Simulation summary

[PBE] WMoO6 (space group Cmm2), -1.5% uniaxial strain along [001]: calculated minimum direct band gap = 1.348 eV
[GW (G0W0 from PBE)] NaInClBr (space group P4mm): calculated minimum direct band gap = 3.796 eV